Computed values

Q: What does GGA-PBEsol give for a (100) film of TiNbO4 (about 13 Å thick ({110} on the underlying tetragonal axes))?
A: The work function Φ is 4.80 eV.

Q: What does GGA-PBEsol give for Mo3TlTe3(10-10) surface in P6_3/m (8.4 Å thick film)?
A: The work function Φ is 3.66 eV.

Q: What does GGA-PBEsol give for Hf5NbN6(100) surface in C2/m (4.7 Å thick film)?
A: The work function Φ is 3.74 eV.

Task: estimate the rVV10 result for MgTe3(100) surface in P-42_1m (15.5 Å thick film) (remark: doubtful: the cells may differ in a second way, such as a distortion that only some of them made, so their differences needn't come from the stated change).
Answer: work function Φ 4.99 eV